An In atom (neighbours O at 2.11, 2.16, 2.22 and 2.27 Å; nearest metal In at 3.14 Å; 2.07 Å from the defect) with the most spin in its sphere at an O vacancy (charge +1; the missing O was bonded to 2 In and 2 Zn; nearest metals In at 2.1 Å, Zn at 2.4 Å, In at 2.4 Å, Zn at 2.8 Å and Zn at 3.8 Å) in amorphous-phase InGaZnO4 was studied in r2SCAN (remark: not checked against measurements; a learned potential made the glass; it may ionize in a larger cell; this method's Ga and In couplings were 30 to 70% too small in two measured radicals; the isotropic part lacks core polarization; this form is never the stable one in HSE06), where its ¹¹⁵In isotropic hyperfine coupling constant equals 4211 MHz, its A_min(¹¹⁵In) (hyperfine principal value of smallest magnitude) equals 4168 MHz, its second-strongest principal hyperfine coupling to the indium-115 nucleus equals 4169 MHz and its largest-magnitude eigenvalue of the In-115 hyperfine matrix equals 4297 MHz.